rigid-ion Morse (force field) run on nickel oxide, 2D sheet, εyy = +1.6%, other strain components zero, y in-plane and ⊥ shortest lattice vector finished: E_strained − E_unstrained = 4.114 meV atom⁻¹, 2D uniaxial stress σ (positive in tension) = 2.015 N/m
DFT (LDA) run on NiAs-type CrSb (P63/mmc) finished: magnetic moment per atom = 1.43 μB/atom
MS2 run on TaNb3Sb4 (Pmm2) finished: calculated band gap = 0.00 eV
PBE+D3(BJ) run on t-tellurium finished: isotropic shear modulus μ (Hill approximation) = 23.78 GPa, Hill Young's modulus EH = 58.55 GPa, C11 = 54.56 GPa, C12 = 12.14 GPa, C13 = 33.28 GPa, C33 = 86.73 GPa; vs measured: shear modulus 16 GPa (trigonal), Young's modulus 41.369 GPa, C11 32.8 GPa (trigonal, adiabatic), C12 8.6 GPa (trigonal, single crystal, constant electric field), C13 24.5 GPa (single crystal), C33 71 GPa (single crystal)
CHGNet 0.3.0 (machine-learned potential) run on GeSi7 (Amm2, orthorhombic), uniaxial strain ∥ [001]: +1% finished: lowest ω_opt(Γ) (< 0 if imaginary) = 96.16 1/cm
DFT (PBE) run on Al2AsSb (P-4m2, tetragonal) finished: electron effective mass = 0.14 m_0
PET-OMAD-S (machine-learned potential) run on NaCsTe (P4/nmm, tetragonal) finished: mean atomic volume = 41.6 Å3/atom
DFT (LDA) run on Sr3Zr3In2C2 (P-4m2) finished: mean atomic volume = 22.4 Å3/atom
vdW-DF-C09 run on cubic lead titanate (Pm-3m, cubic) (remark: doubtful) finished: electron effective mass = 0.65 m_0
DFT (PBE) run on Ga2SbBr (R-3m) (remark: doubtful: it includes the strain energy of another functional's geometry) finished: formation enthalpy = -0.16 eV per atom
PET-OMat-S (machine-learned potential) run on Ti6PtPd (P4/mmm, tetragonal) finished: lowest ω_opt(Γ) (< 0 if imaginary) = 70.99 1/cm
DFT (PBE) run on MnFeNi2P2 (Pmn2_1, orthorhombic) finished: lattice constant a = 3.494 Å, lattice parameter b = 5.665 Å, lattice parameter c = 6.742 Å, theoretical density = 7.220 g cm⁻³, mean nearest-neighbour distance = 2.217 Å, minimum first-shell distance around Mn = 2.286 Å
DFT (PBEsol) run on stannite Cu2CoSiS4, pressurized to 5 GPa finished: volumetric change = -4.650 %
DFT (PBE) run on LuNi2P2C (I4/mmm) finished: mean atomic volume = 13.3 Å3/atom
DFT (PBEsol) run on Hg2SeTe (P3m1, trigonal), uniaxial strain ∥ [11-20]: +2.4% finished: mean atomic volume = 32.0 Å3/atom
PBE+D3(BJ) run on TiMo2WS8 (P3m1) finished: mean atomic volume = 17.5 Å3/atom